According to DFT-r2SCAN, L21 Co2TaAl has a formation energy per atom of -0.50 eV/atom.
At the DFT-r2SCAN level, YPd4Au5 (C2/m) shows a plasma frequency ωp of 4.29 eV, a root-mean-square Fermi velocity of 6.27 ×10⁵ m/s, a ρ0λ product of 18.1 ×10⁻¹⁶ Ω m², a minimum unscreened plasma frequency of 3.64 eV, an ωp,max of 4.70 eV and a ρ0λ along the best axis of 15.4 ×10⁻¹⁶ Ω m².
At the DFT-r2SCAN level, Cu11Sb3 (Amm2) shows a volume-normalized absorption cross section of a small nanosphere in water (400–700 nm) of 14 μm²/μm³ and a volume-normalized absorption cross section of a small nanosphere in water (700–1350 nm) of 4.4 μm²/μm³.
According to DFT-r2SCAN, Zr2MnPt (P4/mmm) has a 4d-projected electron count per Zr site in the occupied bands of 3.1, a centroid of the occupied Zr 4d PDOS (EF = 0) of -2.34 eV, a 3d-projected electron count per Mn site in the occupied bands of 5.6, a centroid of the occupied Mn 3d PDOS (EF = 0) of -2.55 eV, a 5d-projected electron count per Pt site in the occupied bands of 8.9 and a centroid of the occupied Pt 5d PDOS (EF = 0) of -4.07 eV.
According to DFT-r2SCAN, BaZn2Si2O7 (Cmcm) has a B/G ratio of 3.25, a longitudinal wave speed cL of 5.64 km s⁻¹, a vt of 2.63 km s⁻¹, a mean acoustic wave velocity of 2.96 km s⁻¹, a Debye temperature TD of 366 K and a glass limit of κ_lat of 1.0 W/m-K.
According to DFT-r2SCAN, SrAgAu4 (F-43m) has an average net Bader charge per Sr atom of 1.45 e, an average net Bader charge per Ag atom of 0.01 e and an average net Bader charge per Au atom of -0.36 e.
At the r2SCAN shifted to the HSE06 gap level, RbKHfO3 (C2/c) shows an E_onset (direct absorption, α = 1/μm) of 5.21 eV, a calculated onset–gap separation (E_onset − E_gap) of 0.34 eV, an E_onset (direct absorption, α = 10/μm) of 6.67 eV, a coefficient of direct absorption for 589 nm light of 0.00 per μm and a photovoltaic efficiency limit of a 0.5 μm film from direct optical transitions of 0.0 %.
At the DFT-r2SCAN level, Ti2Pd3Au3 (R32) shows a λ_dip (reflectance) of 580 nm and a reflectivity at the dip of 45 %.